Task: estimate the ωB97X-D3(BJ) result for gaseous PtCpMe3⁻ (doublet, rearranged, anion of: (cyclopentadienyl)trimethylplatinum).
Answer: Hirshfeld charge of the platinum atom 0.35 e and integrated spin density on the Pt atom (Hirshfeld partitioning) 0.56